Simulation summary

compound & space group & functional & result \\
\hline
Sc6Cu5 & Immm & DFT (r2SCAN) & 3d orbital population per Sc atom (occupied states) 1.9; centroid of the occupied Sc 3d PDOS (E$_F$ = 0) -1.76 eV; 3d orbital population per Cu atom (occupied states) 9.7; centroid of the occupied Cu 3d PDOS (E$_F$ = 0) -3.48 eV \\
CaSc3Cu8 & P3m1 & DFT (r2SCAN) & 3d orbital population per Sc atom (occupied states) 1.9; centroid of the occupied Sc 3d PDOS (E$_F$ = 0) -1.93 eV; 3d orbital population per Cu atom (occupied states) 9.7; centroid of the occupied Cu 3d PDOS (E$_F$ = 0) -3.22 eV \\
C$_{18}$H$_{17}$BrO$_2$S & P$\bar{1}$, no. 2 & r2SCAN+rVV10 & 2p orbital population per C atom (occupied states) 2.8; VBM-referenced center of mass of the occupied C 2p partial DOS -4.69 eV; 1s orbital population per H atom (occupied states) 0.7; VBM-referenced center of mass of the occupied H 1s partial DOS -5.13 eV; 2p orbital population per O atom (occupied states) 4.5; VBM-referenced center of mass of the occupied O 2p partial DOS -4.05 eV \\
Mo$_3$N$_2$ & R$\bar{3}$c, no. 167 & DFT (r2SCAN) & 4d orbital population per Mo atom (occupied states) 4.8; centroid of the occupied Mo 4d PDOS (E$_F$ = 0) -3.59 eV; 2p orbital population per N atom (occupied states) 4.0; centroid of the occupied N 2p PDOS (E$_F$ = 0) -6.94 eV \\
FPrSe & P4/nmm, no. 129 & DFT (r2SCAN) & 5d orbital population per Pr atom (occupied states) 1.5; VBM-referenced center of mass of the occupied Pr 5d partial DOS -3.41 eV; 4p orbital population per Se atom (occupied states) 4.7; VBM-referenced center of mass of the occupied Se 4p partial DOS -1.71 eV; 2p orbital population per F atom (occupied states) 5.6; VBM-referenced center of mass of the occupied F 2p partial DOS -5.91 eV \\
CuLi$_2$O$_8$W$_2$ & P$\bar{1}$, no. 2 & r2SCAN+U & 3d orbital population per Cu atom (occupied states) 9.1; VBM-referenced center of mass of the occupied Cu 3d partial DOS -3.16 eV; 5d orbital population per W atom (occupied states) 3.0; VBM-referenced center of mass of the occupied W 5d partial DOS -4.22 eV; 2p orbital population per O atom (occupied states) 4.9; VBM-referenced center of mass of the occupied O 2p partial DOS -2.59 eV \\
Pd3Cu2In & Cmmm & DFT (r2SCAN) & 4d orbital population per Pd atom (occupied states) 9.4; centroid of the occupied Pd 4d PDOS (E$_F$ = 0) -3.01 eV; 3d orbital population per Cu atom (occupied states) 9.8; centroid of the occupied Cu 3d PDOS (E$_F$ = 0) -2.29 eV; 5s orbital population per In atom (occupied states) 1.1; centroid of the occupied In 5s PDOS (E$_F$ = 0) -6.49 eV \\
CoO$_{12}$TiV$_4$ & C2, no. 5 & r2SCAN+U & 2p orbital population per O atom (occupied states) 4.8; VBM-referenced center of mass of the occupied O 2p partial DOS -3.86 eV \\
PtSi$_3$Y$_2$ & P6/mmm, no. 191 & DFT (r2SCAN) & 4d orbital population per Y atom (occupied states) 2.1; centroid of the occupied Y 4d PDOS (E$_F$ = 0) -2.83 eV; 5d orbital population per Pt atom (occupied states) 9.0; centroid of the occupied Pt 5d PDOS (E$_F$ = 0) -4.31 eV; 3p orbital population per Si atom (occupied states) 3.0; centroid of the occupied Si 3p PDOS (E$_F$ = 0) -3.90 eV \\
IO$_6$RbTi & P312, no. 149 & DFT (r2SCAN) & 2p orbital population per O atom (occupied states) 4.9; VBM-referenced center of mass of the occupied O 2p partial DOS -1.89 eV \\
LaNiRh$_4$Sn$_2$ & R$\bar{3}$m, no. 166 & DFT (r2SCAN) & 4d orbital population per Rh atom (occupied states) 8.5; centroid of the occupied Rh 4d PDOS (E$_F$ = 0) -2.45 eV; 5s orbital population per Sn atom (occupied states) 1.3; centroid of the occupied Sn 5s PDOS (E$_F$ = 0) -8.38 eV; 5p orbital population per Sn atom (occupied states) 2.6; centroid of the occupied Sn 5p PDOS (E$_F$ = 0) -3.78 eV \\
AgPdSe$_4$ & P2/c, no. 13 & DFT (r2SCAN) & 4d orbital population per Ag atom (occupied states) 9.7; centroid of the occupied Ag 4d PDOS (E$_F$ = 0) -3.95 eV; 4d orbital population per Pd atom (occupied states) 9.0; centroid of the occupied Pd 4d PDOS (E$_F$ = 0) -2.77 eV; 4p orbital population per Se atom (occupied states) 4.3; centroid of the occupied Se 4p PDOS (E$_F$ = 0) -3.21 eV \\
C$_9$H$_7$BrCl$_3$N$_3$ & P2$_1$, no. 4 & r2SCAN+rVV10 & 2p orbital population per C atom (occupied states) 2.5; VBM-referenced center of mass of the occupied C 2p partial DOS -5.44 eV; 1s orbital population per H atom (occupied states) 0.6; VBM-referenced center of mass of the occupied H 1s partial DOS -5.29 eV; 2p orbital population per N atom (occupied states) 3.3; VBM-referenced center of mass of the occupied N 2p partial DOS -4.76 eV \\
LaNiY & P2$_1$/m, no. 11 & DFT (r2SCAN) & 3d orbital population per Ni atom (occupied states) 8.8; centroid of the occupied Ni 3d PDOS (E$_F$ = 0) -2.10 eV \\
CdAmTiSbO7 & Imma & DFT (r2SCAN) & 2p orbital population per O atom (occupied states) 5.0; VBM-referenced center of mass of the occupied O 2p partial DOS -4.57 eV \\
Pd$_2$Si$_2$Th & I4/mmm, no. 139 & DFT (r2SCAN) & 6d orbital population per Th atom (occupied states) 2.8; centroid of the occupied Th 6d PDOS (E$_F$ = 0) -2.84 eV; 5f orbital population per Th atom (occupied states) 0.5; centroid of the occupied Th 5f PDOS (E$_F$ = 0) -2.18 eV; 4d orbital population per Pd atom (occupied states) 9.2; centroid of the occupied Pd 4d PDOS (E$_F$ = 0) -3.84 eV \\
Ba$_4$BiOTe & Cmcm, no. 63 & r2SCAN+rVV10 & 2p orbital population per O atom (occupied states) 5.3; centroid of the occupied O 2p PDOS (E$_F$ = 0) -4.28 eV; 5s orbital population per Te atom (occupied states) 1.9; centroid of the occupied Te 5s PDOS (E$_F$ = 0) -12.13 eV; 5p orbital population per Te atom (occupied states) 5.3; centroid of the occupied Te 5p PDOS (E$_F$ = 0) -3.87 eV \\
BiCoF$_5$ & C2/c, no. 15 & r2SCAN+U & 6s orbital population per Bi atom (occupied states) 1.9; VBM-referenced center of mass of the occupied Bi 6s partial DOS -8.17 eV; 6p orbital population per Bi atom (occupied states) 0.9; VBM-referenced center of mass of the occupied Bi 6p partial DOS -5.26 eV; 3d orbital population per Co atom (occupied states) 7.1; VBM-referenced center of mass of the occupied Co 3d partial DOS -2.13 eV \\
La2CoRu & P21/m & DFT (r2SCAN) & 5d orbital population per La atom (occupied states) 2.2; centroid of the occupied La 5d PDOS (E$_F$ = 0) -1.81 eV; 4f orbital population per La atom (occupied states) 0.2; centroid of the occupied La 4f PDOS (E$_F$ = 0) -1.51 eV; 3d orbital population per Co atom (occupied states) 7.7; centroid of the occupied Co 3d PDOS (E$_F$ = 0) -2.29 eV \\
2H-niobium(IV) sulfide & P6$_3$/mmc, no. 194 & r2SCAN+rVV10 & 4d orbital population per Nb atom (occupied states) 4.0; 3p orbital population per S atom (occupied states) 4.4; VBM-referenced center of mass of the occupied S 3p partial DOS -3.00 eV \\
BaLaCuO2(BO3) & P4bm & DFT (r2SCAN) & 3d orbital population per Cu atom (occupied states) 9.3; VBM-referenced center of mass of the occupied Cu 3d partial DOS -2.38 eV; 2p orbital population per B atom (occupied states) 1.0; VBM-referenced center of mass of the occupied B 2p partial DOS -4.99 eV; 2p orbital population per O atom (occupied states) 5.0; VBM-referenced center of mass of the occupied O 2p partial DOS -3.09 eV \\
CdFeO$_{12}$P$_3$Ti & R3c, no. 161 & r2SCAN+U & 4d orbital population per Cd atom (occupied states) 9.9; VBM-referenced center of mass of the occupied Cd 4d partial DOS -6.39 eV; 3d orbital population per Fe atom (occupied states) 5.6; VBM-referenced center of mass of the occupied Fe 3d partial DOS -5.59 eV; 3d orbital population per Ti atom (occupied states) 1.9; VBM-referenced center of mass of the occupied Ti 3d partial DOS -4.13 eV \\
Ra$_2$S$_2$SnTe$_2$ & P2$_1$/m, no. 11 & r2SCAN+rVV10 & 5s orbital population per Sn atom (occupied states) 1.3; VBM-referenced center of mass of the occupied Sn 5s partial DOS -8.19 eV; 5p orbital population per Sn atom (occupied states) 2.3; 5s orbital population per Te atom (occupied states) 1.8; VBM-referenced center of mass of the occupied Te 5s partial DOS -10.18 eV; 5p orbital population per Te atom (occupied states) 4.9 \\
N$_6$NbSc$_3$Zr$_2$ & C2/m, no. 12 & DFT (r2SCAN) & 2p orbital population per N atom (occupied states) 4.2; centroid of the occupied N 2p PDOS (E$_F$ = 0) -4.77 eV \\